First-principles data

According to HSE06 hybrid DFT, U₂AsN₂ in P3̄m1 has a calculated electronic band gap of 0.00 eV. According to HSE12s, the Pd₃Pt₂Fe₄ (001) surface in C2/m (15.3 Å film) has a calculated electronic band gap of 0.00 eV. According to DFT (PBEsol), the Zr₂HfC₃ (001) surface in I4/mmm (13.9 Å film) has a calculated electronic band gap of 0.00 eV. According to DFT (PBEsol), the Al₄Ir₅W (101) surface in P4/mmm (11.4 Å film) has a calculated electronic band gap of 0.00 eV. According to HISS+SOC, CdSiN₂ in I4̄2d has a calculated electronic band gap of 3.80 eV. According to DFT (PBEsol), CaMg2P2O8 in P-3 has a calculated electronic band gap of 4.96 eV. At the HSE06 hybrid DFT level, V3Cr4 in R3m shows a calculated electronic band gap of 0.00 eV. According to r2SCAN meta-GGA, the Al₃CuNi₄ (110) surface in P4/mmm (10.2 Å film) has a calculated electronic band gap of 0.00 eV.